DFT results

formula; system; theory; remark; log10 of the equilibrium fractional coverage by the intact molecule at 250 °C, ignoring reactions
pristine TiN(100); "Mo(CO)6 adsorbed on a full inhibitor layer of benzotriazole (bound by benzotriazole → C6H4N3* + ½ H2; 5.0 per nm²), 1.78 nm² cell, gas at 10 Pa"; transition-state theory on rev-vdW-DF2//r2SCAN+rVV10; "not checked against measurements; with estimated vibrations"; -10.3